amorphous InGaZnO4 with 6.9 OH groups/nm², surface Ga atom (bonded to 3 O, and to O of the adsorbate; 1.5 Å below the adsorbate-free surface's top heavy atom) beside the adsorbed product of the step O-Ta(NtBu)(NEt2)2* + H2O → O-Ta(NtBu)(NEt2)(OH)* + HNEt2 (earlier: Ta(NtBu)(NEt2)3 binds at O-H and loses NEt2 as HNEt2), coverage = 0.86/nm2 by PBEsol ΔSCF on r2SCAN+rVV10 geometries (remark: its lab check passed, but had no case like this; one small patch, and a learned potential made the glass; the surface is metastable, as it has a lower form; its calibration, in a metal, may not carry over; the product may have lower forms) => EB(Ga 2p3/2) (adsorbate-free surface E_vac = 0, calibrated to one experimental line) 1122.01 eV
bare ZnO(10-10) in the wurtzite structure, ordered monolayer of the phosphonic acid C2H7O3P (R-PO(OH)2 → RPO3H* + H*, R = ethyl, H* on a surface anion), packing density 3.98 molecules/nm², 2 per supercell by optB88-vdW on rev-vdW-DF2 geometries (remark: not checked against measurements; a proton has passed between the heads, so the equation gives their average form) => grafting energy per molecule from the vapour onto the ungrafted surface (favourable when negative) -3.23 eV
bare (101) surface of anatase TiO2, intact adsorbed hexafluoroacetylacetone (enol), coverage = 0.86/nm2 by r2SCAN on r2SCAN+rVV10 geometries (remark: at best metastable, as a reacted form is lower) => adsorbate-induced vacuum level shift relative to the adsorbate-free surface 0.06 eV
gaseous CCl3I, name: trichloroiodomethane by ωB97M-V//ωB97X-D3(BJ) => I 5p component of the MO hosting the attached electron after geometry relaxation of the anion 62 %, C 2p component of the MO hosting the attached electron after geometry relaxation of the anion 15 %, Cl 3p component of the MO hosting the attached electron after geometry relaxation of the anion 10 %, C 2s component of the MO hosting the attached electron after geometry relaxation of the anion 9 %
Ta2C (space group P-3m1), Pd interstitial (Pd_i) by RPBE on r2SCAN geometries (remark: not checked against measurements) => solution energy of Pd relative to bulk Pd 5.54 eV
the gas-phase dissociative ionization e⁻ + CoH(iPr-amd) → Co(iPr-amd) + H⁺ + 2 e⁻, iPr-amd: N,N'-diisopropylacetamidinato by PBE0-D3(BJ)//ωB97X-D3(BJ) (remark: not checked against measurements) => thermochemical threshold Eth(0 K) 16.70 eV
monoclinic ZrO2, Ti substitutional on Zr (Ti_Zr), overall spin moment 0 μB when the defect charge is 0, 1 μB when it is -1 by DD-r2SCAN => (-1/0) CTL above the VBM 4.01 eV, (-1/0) CTL below the CBM 2.00 eV
[V(NH3)(OH)(H2O)4]2+ (solvent: water), six-coordinate octahedral, total spin 1 by ωB97M-V/SMD//B3LYP-D4 with no outer waters => HOMO level -9.856 eV, LUMO energy (may be a diffuse state) -0.109 eV, continuum solvation energy -930.2 kJ/mol, dipole moment (origin at the center of mass) 6.78 D
elementary step RhH(CO)4* → Rh(CO)4* + H* on H-covered Rh(111) with 9.9 preadsorbed H atoms per nm², supercell area of 1.01 nm² by RPBE//rev-vdW-DF2 (remark: the clean surface's value is doubtful) => transition-state energy relative to that on the clean surface, both referenced to the gas phase 0.36 eV
ligand-exchange pathway from ReCl5 + SiH2I2 to ReCl4I + SiH2ClI in the gas phase by PW6B95-D3(BJ)//ωB97X-D3(BJ) (ωB97X-V for some structures) (remark: not checked against measurements; strong spin-orbit coupling is left out) => ΔH‡(298 K) relative to separated reactants on the triplet surface 39.5 kJ/mol
wurtzite GaN, Ca–H complex (Ca_Ga–H_i), charge +1, spin 1/2, about C1 symmetry, nucleus: Ga with 4 N at 1.91 to 1.98 Å, 1.98 Å from the atom with the most spin by r2SCAN on HSE06 geometries (remark: the isotropic part lacks core polarization; in a test radical the isotropic part was over 25% off the all-electron value) => ⁶⁹Ga isotropic hyperfine coupling -80.8 MHz, b(⁶⁹Ga) (axial hf term, A∥ = a + 2b) 1.55 MHz
β-phase Si3N4 (10-10) surface with areal densities of 4.5 NH2/nm² and 4.5 NH/nm², band of the antisymmetric N-H stretch of hydrogen-bonded NH2 bonded to Si (one mode per cell) at the reacting site after the step N-H* + HfCl4 → N-HfCl3* + HCl, 1.3 nm² surface cell by r2SCAN+rVV10 (remark: such values missed their lab check in r2SCAN+rVV10; the product may have lower forms) => harmonic vibrational wavenumber ν̃ 3538 cm^-1, ω_harm (D in place of H) 2606 cm^-1
decomposition of CH3OH* to CH3O* + H* on the (10-15) surface of ruthenium precovered with ethylbenzene at 1.8 molecules per square nanometer, 1.69 nm² cell, PhEt: ethylbenzene by harmonic transition-state theory on r2SCAN+rVV10//rev-vdW-DF2 (remark: the same calculation in rev-vdW-DF2 missed its lab check on clean surfaces' barriers) => log10 of the forward rate constant in s⁻¹ at 200 °C 10.2, log10 of the forward rate constant in s⁻¹ at 300 °C 10.6, log10 of the forward rate constant in s⁻¹ at 400 °C 10.9, 300 °C reverse rate constant per site at unit coverages, log10(k/s⁻¹) -0.4
tetragonal TiPbO3, Mn substitutional on Pb (Mn_Pb) by r²SCAN => Bader charge of the Mn atom in charge state +1 1.71 e
the reaction Al(CH3)2Cl2* → Al(CH3)Cl2* + CH3* on Al-terminated Ni2Al3(10-11) by optB88-vdW//rev-vdW-DF2 (remark: the same calculation in rev-vdW-DF2 missed its lab check) => transition-state energy relative to the adsorbed reactant 0.44 eV
Ti (space group P63/mmc), P trapped at a vacancy by r²SCAN (remark: not checked against measurements) => log10 of the vacancy concentration per host atom required to trap 50% of the P at 100 °C -41.1, log10 of the vacancy concentration per host atom required to trap 50% of the P at 400 °C -23.1, log10 of the vacancy concentration per host atom required to trap 50% of the P at 800 °C -14.8
the sublimation CdI2(s) → CdI2(g), layered structure, space group P3m1, 10 formula units per primitive cell by r2SCAN+rVV10//rev-vdW-DF2 (remark: the same calculation in rev-vdW-DF2 missed its lab check on differences between like compounds) => static-lattice sublimation energy 154.2 kJ/mol, subl. enthalpy (298 K, ΔE_static − 2RT approximation) 149.3 kJ/mol
amorphous multicomponent oxide with In, Ga and Zn cations in a mole ratio of 2:1:1, O atom (bonded to 2 In and 1 Ga; 3.22 Å from the defect) at an O vacancy with one H 2.9 Å away (charge -1; as H on metal; the missing O was bonded to 2 In, 1 Ga and 1 Zn; the metals nearest to the vacant site are Ga at 1.6 Å, In at 1.9 Å, Zn at 2.3 Å, In at 2.3 Å and Zn at 3.0 Å) by r²SCAN (remark: not checked against measurements; a learned potential made the glass; it may ionize in a larger cell; metals trap two of the electrons, and in HSE06 such forms are almost never as stable as charge +1; without the cell's charged background, about 0.2 eV higher per unit of positive charge; with the core hole its sign may differ) => initial-state O 1s core-level shift (CLS) from the mean O binding energy in the defect-free film -0.11 eV, change in the atom's initial-state O 1s binding energy on introducing the defect -0.02 eV
HfO2 (polar orthorhombic Pca2₁) doped with Ag on 6.25% of the cation sublattice and charge-balanced by vacancies on 4.69% of O sites, fully relaxed, one Hf30Ag2O61 special quasirandom structure (SQS), single-domain, x_1 along the long axis and x_3 along P, with P referenced to fluorite by r²SCAN (remark: not checked against measurements; uncertain, as one strain is very soft) => d33 -0.7 pm/V, d31 0.4 pm/V, d32 -3.4 pm/V, d15 2.7 pm/V, d24 10.4 pm/V
OsSi (space group Pm-3m), free-standing 2.29 nm thick (110) film, 11 atomic layers, 300 K, current along [1-10] by RPBE on rescaled r2SCAN geometries (remark: not checked against measurements) => conductance per unit width in the ballistic limit (Fermi energy shifted by -0.2 eV) 16.8 G₀/nm, conductance per unit width in the ballistic limit (Fermi energy shifted by -0.1 eV) 15.2 G₀/nm, conductance per unit width in the ballistic limit (Fermi energy shifted by +0.1 eV) 11.3 G₀/nm, conductance per unit width in the ballistic limit (Fermi energy shifted by +0.2 eV) 12.2 G₀/nm
fluorinated α-Al2O3(0001) with 5.1 terminal and 5.1 bridging F per nm², etch step *AlF2 + *O + HF(g) + HF(g) → *AlF2-F + *O-H + HF(g) (HF splitting its H-F bond over AlF2 and O, with a second HF as the proton's relay), cell area 1.37 nm² by RPBE//r2SCAN+rVV10 (remark: not checked against measurements; a better way to the gas may need less; other bonds change too; the product isn't quite the equation's) => desorption energy E_des of the volatile product 0.22 eV
bixbyite In2O3 (space group Ia-3), Si on In's site next to interstitial O, charge +1, C1 symmetry, local vibrational mode: the 3rd highest of 5 found about its light atoms, mainly a stretch of O-Si by r²SCAN => fractional contribution to the kinetic energy of the mode from one oxygen atom located 1.72 Å from the defect silicon 0.37, fraction of the mode's kinetic energy localized on the defect's Si atom 0.35, fraction of the mode's kinetic energy localized on the defect's O atom 0.06, fractional contribution to the kinetic energy of the mode from one oxygen atom located 1.76 Å from the defect silicon 0.05, squared amplitude of the normalized mass-weighted eigenvector on one O atom at a distance of 1.47 Å from the defect O 0.04, fractional contribution to the kinetic energy of the mode from one oxygen atom located 1.70 Å from the defect silicon 0.04
diffusion of the pair of substitutional P and a vacancy on Si sites along the Σ5 (310)[001] symmetric tilt grain boundary in fluorite NiSi2 by RPBE (remark: not checked against measurements; a lower path may exist) => migration barrier along [001] 1.60 eV, migration barrier along [1-30] 1.84 eV, migration barrier along the easiest direction, referenced to bulk 0.32 eV, migration barrier in the easiest direction minus the bulk's, plus the segregation energy -0.38 eV
Te on Si's site near the interface of pseudomorphic Si0.75Ge0.25 on Si(001), 2.0 Å into the Si from interface 1, at a site bonded to 4 Si by HISS (remark: one site in one model; the same calculation in HSE06 missed its lab check) => trap energy ET − EV for the +2/+1 transition, with respect to the Si0.75Ge0.25 valence band 0.73 eV, trap energy ET − EV for the +1/0 transition, with respect to the Si0.75Ge0.25 valence band 1.00 eV